Calculated properties

## Pd3Nb2 in Immm, uniaxial strain ε = +1.5% along [010]
PBEsol results
volume per atom: 15.6 Å³/atom

## BAl4PSb4 in R3m
HSE06 results
volume per atom: 25.2 Å³/atom

## Al2Au2Se3S in P1
SevenNet-0 (machine-learned potential) results
volume per atom: 21.9 Å³/atom

## CrO in P42/mmc
WC results
remark: not the ground state
volume per atom: 11.3 Å³/atom

## InYSi2O7 in C2
r²SCAN results
volume per atom: 12.4 Å³/atom

## Nb2W3Ta in Cmm2
SOGGA results
volume per atom: 16.4 Å³/atom

## Bi3Cd4Cs in P4/mmm
r²SCAN+SOC results
volume per atom: 34.6 Å³/atom

## ordered Ga0.5Al0.5N in Pmmn, under 2 GPa pressure
PBEsol results
volume per atom: 8.8 Å³/atom